SevenNet-l3i5 (machine-learned potential) gives ZrTa in Cmmm a formation enthalpy of 0.20 eV per atom.
DFT (PBEsol) predicts that TaNbO3 in Cm has a formation enthalpy of -2.37 eV per atom.
In the lab, SrZrO3 (Pnma) shows a formation enthalpy of -1767.3 kJ/mol (298 K). rSCAN gives tetragonal perovskite SZO (remark: doubtful: it includes the strain energy of another functional's geometry) a formation enthalpy of -3.64 eV per atom.
As measured, CdS (P63mc) has a formation enthalpy of -144 kJ/mol (298 K). PBE+D4 predicts that greenockite (cadmium sulphide) (remark: doubtful: it includes the strain energy of another functional's geometry) has a formation enthalpy of -0.69 eV per atom.